First-principles data

Calculations on ZrGeO4 (C2221, No. 20) (on the lattice of TiGeO4) with HSE06 hybrid DFT yield a computed E_g of 6.39 eV. Calculations on CsMg4P3 (P4/mmm) with rSCAN yield a directionally averaged hole effective mass (harmonic mean) of 1.175 m_e. With r2SCAN meta-GGA, we obtain for ordered Ag2AuTa0.5Nb0.5Se1.5S2.5 (Pm, No. 6) a directionally averaged hole effective mass (harmonic mean) of 0.635 m_e, a maximum phonon frequency at Γ (simulation cell) of 389.2 cm^-1 and an energy relative to the composition-weighted average of Ag4Au2TaNbS8 and Ag4Au2TaNbSe8 in their P-4m2 forms of -4.133 meV atom⁻¹. Calculations on AlB2-type ZrB2 (P6/mmm, No. 191) (+1% biaxial strain in the (10-10) plane, other dimensions held) with DFT-LDA yield a DOS within ~0.2 eV of E_F of 0.102 states/eV per atom, a strain energy E_s of 4.148 meV atom⁻¹ and an average in-plane stress (tensile positive) of 6.559 GPa. Calculations on CuSc2La (P4mm, No. 99) with HSE12s yield a DOS within ~0.2 eV of E_F of 1.358 states/eV per atom and a mean magnitude of the group velocity on the Fermi surface of 1.751 10⁵ m/s. Calculations on MgZnNa2F6 (Fm-3m) with PET-MAD-S 1.6 (machine-learned potential) yield a lowest Γ-point phonon frequency excluding acoustic modes (imaginary reported as negative) of -133.0 cm^-1. Calculations on ordered Hf0.5Ti0.5SnC2 (P3m1, No. 156) with HSE06 hybrid DFT yield a lowest Γ-point phonon frequency excluding acoustic modes (imaginary reported as negative) of 66.20 cm^-1. With r2SCAN meta-GGA, we obtain for CsCl-type KH (Pm-3m) (-1.2% biaxial strain in the (001) plane) a static ε_r of 9.3.